First-principles data

According to HSE06@PBE, ordered Mg<sub>0.5</sub>Zn<sub>0.5</sub>O in P3m1 has a calculated band-gap energy of 3.47 eV. In the lab, Mg0.5Zn0.5O (alloy) shows a band gap of 4.5 eV (film). According to HSE06 hybrid DFT, CdZnSnO<sub>4</sub> in Pmma has a calculated band-gap energy of 2.04 eV. At the DFT (PBEsol) level, a (100)-oriented surface of η2-AlCu (d<sub>slab</sub> = 5.9 Å) shows a calculated band-gap energy of 0.00 eV. Experiment gives bulk AlCu (C2/m) a band gap of 0 eV (metallic, no gap). According to DFT (PBE), the (11-20) surface of HfWVC3 in P3m1 (4.7 Å film) has a calculated band-gap energy of 0.00 eV. At the DFT (PBEsol) level, a (100)-oriented surface of In<sub>2</sub>AlAs<sub>3</sub> in I-4m2 (d<sub>slab</sub> = 8.4 Å) shows a calculated band-gap energy of 0.97 eV. At the HSE06@PBE level, TaNbO<sub>5</sub> in P2<sub>1</sub>/m shows a calculated band-gap energy of 4.13 eV. According to HSE06@PBE, the (110) surface of RbNaF2 in P4/mmm (10.6 Å film) has a calculated band-gap energy of 6.42 eV. At the DFT (PBE) level, K<sub>3</sub>NaTa<sub>2</sub>Nb<sub>2</sub>O<sub>12</sub> in P-4m2 shows a calculated band-gap energy of 1.82 eV. According to DFT (PBE), the (010) surface of AgAlSeTe in Cc (13.2 Å film) has a calculated band-gap energy of 1.47 eV. According to DFT (PBE), a (111) slab of NiCu<sub>2</sub> (≈13 Å thick, Cu → Ta substitution at the outermost Cu sites) has a calculated band-gap energy of 0.00 eV. According to PBE+D3(BJ), a two-dimensional crystal of HfSeS in P3m1 (layer count 4) has a calculated band-gap energy of 0.54 eV. According to revPBE+D3(BJ), the (110) surface of LiAg2Cd in Fm-3m (9.4 Å film) has a calculated band-gap energy of 0.00 eV.